DFT (PBEsol) gives Cd2Zn2S3Se (Fmm2) a Hill-averaged shear modulus GH of 23.33 GPa, a VRH-averaged elastic modulus E of 62.64 GPa and a Hill-averaged Poisson ratio of 0.342. SevenNet-0 (machine-learned potential) gives KCrSeTe (R3m) a Hill-averaged shear modulus GH of 17.81 GPa, a VRH-averaged elastic modulus E of 46.25 GPa, an elastic stiffness c11 of 64.75 GPa, an elastic stiffness c12 of 29.78 GPa, an elastic stiffness c13 of 23.01 GPa and an elastic stiffness c33 of 63.56 GPa. DFT (PBEsol) gives RbAgH₂Br₄ (#23) a Hill-averaged shear modulus GH of 5.36 GPa, a VRH-averaged elastic modulus E of 14.00 GPa, a Hill-averaged Poisson ratio of 0.305, a longitudinal sound velocity vl (polycrystalline) of 2.201 km s⁻¹ and an isotropic aggregate VS of 1.166 km s⁻¹. MACE-MPA-0 (machine-learned potential) gives Na₄LiSbO₅ (#8) a Hill-averaged shear modulus GH of 35.21 GPa, a VRH-averaged elastic modulus E of 87.28 GPa, a maximum zone-centre vibrational frequency of the computational cell of 588.7 cm-1, an alloy formation enthalpy from the C2/m parent compounds Li₅SbO₅ and Na₅SbO₅ of 31.30 meV per atom, a Hill-averaged Poisson ratio of 0.239 and a longitudinal sound velocity vl (polycrystalline) of 5.473 km s⁻¹. MACE-MPA-0 (machine-learned potential) predicts that CaPdIn₂ (#63) has a Hill-averaged shear modulus GH of 24.08 GPa, a VRH-averaged elastic modulus E of 62.64 GPa, a Hill-averaged Poisson ratio of 0.301, a longitudinal sound velocity vl (polycrystalline) of 3.552 km s⁻¹, an isotropic aggregate VS of 1.896 km s⁻¹ and a Debye characteristic temperature from elastic data of 220.8 K. Stillinger-Weber (force field) gives Cd₅HgTe₆ (#157) a Hill-averaged shear modulus GH of 18.95 GPa, a VRH-averaged elastic modulus E of 49.51 GPa, a maximum zone-centre vibrational frequency of the computational cell of 201.3 cm-1, an alloy formation enthalpy from the P63mc parent compounds HgTe and CdTe of 0.009 meV per atom, a Hill-averaged Poisson ratio of 0.306 and a longitudinal sound velocity vl (polycrystalline) of 3.300 km s⁻¹. MACE-MPA-0 (machine-learned potential) gives Ni₃In₂ (#194) a Hill-averaged shear modulus GH of 47.79 GPa, a VRH-averaged elastic modulus E of 122.8 GPa, an elastic stiffness c11 of 174.3 GPa, an elastic stiffness c12 of 81.42 GPa, an elastic stiffness c13 of 38.90 GPa and an elastic stiffness c33 of 188.3 GPa. DFT (PBEsol) gives RaCuB₂O₅ (#5) a Hill-averaged shear modulus GH of 22.76 GPa, a VRH-averaged elastic modulus E of 60.38 GPa, a largest local spin magnetic moment μ_spin of 0.595 μ_B and a Hill-averaged Poisson ratio of 0.327. PET-MAD-S 1.6 (machine-learned potential) gives ordered Cd₀.₂₅Hg₀.₂₅Zn₀.₅Te (#6) a Hill-averaged shear modulus GH of 15.89 GPa, a VRH-averaged elastic modulus E of 42.35 GPa, a Hill-averaged Poisson ratio of 0.332, a longitudinal sound velocity vl (polycrystalline) of 3.189 km s⁻¹, an isotropic aggregate VS of 1.598 km s⁻¹ and a Debye characteristic temperature from elastic data of 168.4 K. MACE-MPA-0 (machine-learned potential) gives Fe₂SN₃ (#6) (remark: doubtful: it relaxed to a cell whose proportions differ from the given one's by over 8%) a Hill-averaged shear modulus GH of 54.73 GPa, a VRH-averaged elastic modulus E of 136.8 GPa, a maximum zone-centre vibrational frequency of the computational cell of 898.8 cm-1, an alloy formation enthalpy from the Pnnm parent compounds FeN₂ and FeS₂ of 302.2 meV per atom, a Hill-averaged Poisson ratio of 0.250 and a longitudinal sound velocity vl (polycrystalline) of 5.474 km s⁻¹. MACE-MPA-0 (machine-learned potential) gives Fe4CoSi (P4/mmm) a Hill-averaged shear modulus GH of 103.4 GPa, a VRH-averaged elastic modulus E of 266.4 GPa, an elastic stiffness c11 of 296.9 GPa, an elastic stiffness c12 of 163.7 GPa, an elastic stiffness c13 of 169.3 GPa and an elastic stiffness c33 of 289.6 GPa. PET-OMat-S+D3(BJ) (machine-learned potential) predicts that In₂Ga₄TeS₃Se₂ (#8) has a Hill-averaged shear modulus GH of 14.65 GPa, a VRH-averaged elastic modulus E of 36.19 GPa, a maximum zone-centre vibrational frequency of the computational cell of 320.0 cm-1, an alloy formation enthalpy from the Cm parent compounds InGa₂Te₂Se and InGa₂S₂Se of 8.926 meV per atom and a Hill-averaged Poisson ratio of 0.235.